First-principles data

crystal	symmetry	system	method	result
C1 Mn2	#58	under uniaxial strain of +1.6% in the [010] direction, other dimensions fixed	MACE-MPA-0 (machine-learned potential)	E_strain 1.778 meV/atom; uniaxial tensile stress (negative in compression) 3.729 GPa
LiSr2AuO4	P4/mmm	+1% biaxial strain in the (001) plane	SevenNet-0 (machine-learned potential)	E_strain 2.268 meV/atom; mean in-plane stress (negative in compression) 2.489 GPa
Lu2SnO	P4/nmm	+4.5% uniaxial strain along [110]	SevenNet-l3i5 (machine-learned potential)	E_strain 18.99 meV/atom; uniaxial tensile stress (negative in compression) 6.542 GPa
Ba1 Ca1 Cu1 Ge3 Zn4	#115	+3% (001) biaxial strain, out-of-plane dimension fixed	PET-OMat-S (machine-learned potential)	E_strain 11.60 meV/atom; mean in-plane stress (negative in compression) 2.803 GPa